First-principles data

rev-vdW-DF2 gives Ta_Rh in Rh(100) (site depth 3.7 Å) a signed vertical distance of Ta above the clean slab's top atoms of -3.73 Å, a Ta off-centering distance of 0.01 Å, a nearest-neighbor Ta–Rh distance of 2.70 Å, a Bader charge on Ta of 1.42 e and a maximum host-atom displacement Δr_max of 0.08 Å.